crystal  symmetry  system  theory  remark  result
monoclinic gallium sesquioxide  -  complex of Hf replacing Ga and an O interstitial, charge 0, spin 1/2, on the Ga site with 6 O at a mean 2.00 Å, about C1 symmetry, nucleus: O with 3 Ga at 1.84 to 1.94 Å, 2.2 Å from the atom with the most spin  DFT-HSE06  this charge is never the stable one  isotropic part of the ¹⁷O hyperfine tensor -45.5 MHz; A$_{dip}$(¹⁷O) (A∥ = A$_{iso}$ + 2A_dip) -22.5 MHz; nuclear quadrupole coupling constant of ¹⁷O 4.65 MHz; quadrupole asymmetry parameter 0.40; site spin magnetisation (Voronoi-cell integration) 0.124 electrons; s-orbital spin population in the atom's PAW sphere 0.006 electrons
HfZrO4  Pc  C on O's site next to Y on Zr's site, polar orthorhombic phase, Hf and Zr in alternate (001) planes, charge +2, spin 1/2, on the O site with 2 Hf and 2 Zr at a mean 2.19 Å, about C1 symmetry, nucleus: O with 1 C at 1.38 Å, 2 Zr at 2.16 to 2.50 Å and 1 Hf at 2.30 Å, 1.38 Å from the atom with the most spin  DD-PBE0 on HSE06 geometries  -  isotropic part of the ¹⁷O hyperfine tensor -9.05 MHz; A$_{dip}$(¹⁷O) (A∥ = A$_{iso}$ + 2A_dip) -16.0 MHz; nuclear quadrupole coupling constant of ¹⁷O -6.59 MHz; site spin magnetisation (Voronoi-cell integration) 0.094 electrons
o-hafnium(IV) oxide  Pca2$_1$  Ti replacing Hf, charge +1, spin 1/2, about C1 symmetry, nucleus: O with 3 Hf at 2.05 to 2.16 Å, 2.73 Å from the atom with the most spin  r²SCAN on HSE06 geometries  a lower, rearranged state exists; the electron may be partly the host's own; in a test radical the isotropic part was over 25% off the all-electron value  isotropic part of the ¹⁷O hyperfine tensor -8.28 MHz; A$_{dip}$(¹⁷O) (A∥ = A$_{iso}$ + 2A_dip) -8.35 MHz
m-zirconium(IV) oxide  -  complex of Sc replacing Zr and Ti replacing Zr, charge 0, spin 1/2, about C1 symmetry, nucleus: O with 2 Zr at 2.05 to 2.07 Å and 1 Sc at 2.12 Å, 2.69 Å from the atom with the most spin  DFT-HSE06  a lower, rearranged state exists  isotropic part of the ¹⁷O hyperfine tensor -8.33 MHz; A$_{dip}$(¹⁷O) (A∥ = A$_{iso}$ + 2A_dip) -9.00 MHz; nuclear quadrupole coupling constant of ¹⁷O 1.01 MHz; quadrupole asymmetry parameter 0.46; site spin magnetisation (Voronoi-cell integration) 0.051 electrons; s-orbital spin population in the atom's PAW sphere 0.001 electrons
α-aluminum(III) oxide  R$\bar{3}$c  complex of Ca replacing Al and Cl replacing O, charge +1, spin 1/2, about C1 symmetry, nucleus: O with 3 Al at 1.85 to 1.94 Å, 1 Ca at 2.09 Å and 1 O at 2.09 Å, 2.09 Å from the atom with the most spin  DD-PBE0 on HSE06 geometries  -  isotropic part of the ¹⁷O hyperfine tensor -87.4 MHz; A$_{dip}$(¹⁷O) (A∥ = A$_{iso}$ + 2A_dip) -68.1 MHz; nuclear quadrupole coupling constant of ¹⁷O -6.13 MHz; site spin magnetisation (Voronoi-cell integration) 0.401 electrons
bixbyite In2O3  Ia-3  W on In's site next to a vacancy of In, charge +1, spin 1/2, on the In site with 6 O at a mean 2.18 Å and the In site with 6 O at a mean 2.19 Å, about C1 symmetry, nucleus: O with 4 In at 2.16 to 2.22 Å, 2.66 Å from the atom with the most spin  PBEsol on HSE06 geometries  this charge is never the stable one  isotropic part of the ¹⁷O hyperfine tensor -2.05 MHz; A$_{dip}$(¹⁷O) (A∥ = A$_{iso}$ + 2A_dip) -14.9 MHz; site spin magnetisation (Voronoi-cell integration) 0.092 electrons
MgO  Fm-3m  N on O's site next to a vacancy of O, charge +2, spin 1/2, about C2 symmetry, nucleus: O with 6 Mg at 2.06 to 2.18 Å, 2.89 Å from the atom with the most spin, mean of 2 alike  r²SCAN on HSE06 geometries  in a test radical the isotropic part was over 25% off the all-electron value  isotropic part of the ¹⁷O hyperfine tensor -6.29 MHz; A$_{dip}$(¹⁷O) (A∥ = A$_{iso}$ + 2A_dip) -5.19 MHz
low quartz (silicon(IV) oxide)  -  Ag replacing Si, charge +1, spin 1, about C1 symmetry, nucleus: O with 1 Si at 1.63 Å and 1 Ag at 1.89 Å, 3.15 Å from the atom with the most spin  r²SCAN on HSE06 geometries  a lower, rearranged state exists; may be spin-contaminated; in a test radical the isotropic part was over 25% off the all-electron value  isotropic part of the ¹⁷O hyperfine tensor -5.38 MHz; A$_{dip}$(¹⁷O) (A∥ = A$_{iso}$ + 2A_dip) -12.7 MHz
tetragonal germanium(IV) oxide  -  complex of F replacing O and a missing O atom, charge 0, spin 1/2, about C2v symmetry, nucleus: O with 3 Ge at 1.87 to 1.92 Å, 4.44 Å from the atom with the most spin, mean of 2 alike  DFT-HSE06  -  isotropic part of the ¹⁷O hyperfine tensor -3.60 MHz; A$_{dip}$(¹⁷O) (A∥ = A$_{iso}$ + 2A_dip) -0.52 MHz; nuclear quadrupole coupling constant of ¹⁷O 7.90 MHz; quadrupole asymmetry parameter 0.13; site spin magnetisation (Voronoi-cell integration) 0.003 electrons; p contribution to the site's PAW-sphere spin magnetisation 0.002 electrons
zircon-type hafnium(IV) silicate  -  complex of La replacing Hf and a missing O atom, charge +2, spin 1/2, about C1 symmetry, nucleus: O with 1 Si at 1.60 Å, 1 Hf at 2.13 Å and 1 La at 2.43 Å, 2.41 Å from the atom with the most spin  DD-PBE0 on HSE06 geometries  the defect's images may have set the spin's place  isotropic part of the ¹⁷O hyperfine tensor -5.66 MHz; A$_{dip}$(¹⁷O) (A∥ = A$_{iso}$ + 2A_dip) -15.9 MHz; nuclear quadrupole coupling constant of ¹⁷O 3.57 MHz; site spin magnetisation (Voronoi-cell integration) 0.087 electrons
cubic yttrium sesquioxide  Ia$\bar{3}$  complex of Ge replacing Y and N replacing O, charge +1, spin 1/2, on the Y site with 6 O at a mean 2.28 Å, about C1 symmetry, nucleus: O with 3 Y at 2.18 to 2.22 Å, 2.75 Å from the atom with the most spin  DFT-HSE06  -  isotropic part of the ¹⁷O hyperfine tensor -18.6 MHz; A$_{dip}$(¹⁷O) (A∥ = A$_{iso}$ + 2A_dip) -12.3 MHz; nuclear quadrupole coupling constant of ¹⁷O -1.09 MHz; quadrupole asymmetry parameter 0.69; site spin magnetisation (Voronoi-cell integration) 0.073 electrons; s-orbital spin population in the atom's PAW sphere 0.003 electrons
rutile titanium(IV) oxide  P4$_2$/mnm  Ir replacing Ti, charge +2, spin 3/2, about D2h symmetry, nucleus: O with 3 Ti at 1.95 to 1.97 Å, 3.54 Å from the atom with the most spin, mean of 4 alike  r²SCAN on HSE06 geometries  in a test radical the isotropic part was over 25% off the all-electron value  isotropic part of the ¹⁷O hyperfine tensor -1.07 MHz; A$_{dip}$(¹⁷O) (A∥ = A$_{iso}$ + 2A_dip) 0.42 MHz